WRu3Ga2 (P4/mmm) by DFT (r2SCAN) -> states at the Fermi level 0.59 per eV per atom
ThFe5P3 (Pnma) by DFT (r2SCAN) -> states at the Fermi level 0.49 per eV per atom
La<sub>3</sub>As<sub>2</sub>Se (P-3m1, No. 164) by r2SCAN+rVV10 -> states at the Fermi level 0.30 per eV per atom
hafnium aluminum nitride Hf<sub>5</sub>Al<sub>3</sub>N (P6<sub>3</sub>/mcm, No. 193) by DFT (r2SCAN) -> states at the Fermi level 0.56 per eV per atom
nickel ruthenium arsenide NiRuAs (P2<sub>1</sub>/m, No. 11) by DFT (r2SCAN) -> states at the Fermi level 0.53 per eV per atom
AgInBi intermetallic (F-43m, No. 216) by r2SCAN+rVV10 -> states at the Fermi level 0.47 per eV per atom
yttrium osmium boride YOsB<sub>2</sub> (Pnma, No. 62) by DFT (r2SCAN) -> states at the Fermi level 0.36 per eV per atom
strontium yttrium nickel selenide SrYNiSe<sub>3</sub> (C2/m, No. 12) by DFT (r2SCAN) -> states at the Fermi level 0.23 per eV per atom
PtAsTe<sub>4</sub> (C2/m, No. 12) by r2SCAN+rVV10 -> states at the Fermi level 0.40 per eV per atom
Nb<sub>2</sub>AuGa intermetallic (P4/mmm, No. 123) by DFT (r2SCAN) -> states at the Fermi level 0.61 per eV per atom
GdTe (Fm-3m) by r2SCAN+rVV10 -> states at the Fermi level 0.62 per eV per atom
Fe14IrGe (Cmmm) by DFT (r2SCAN) -> states at the Fermi level 0.56 per eV per atom